When Ga4Al3As7 (space group C2) (ordered C2 structure with 48% unlike-atom pairs) is calculated with rev-vdW-DF2 (remark: doubtful: it includes the strain energy of another functional's geometry), the total energy with respect to the C2 configuration with 62% unlike-atom pairs is -0.942 meV/atom.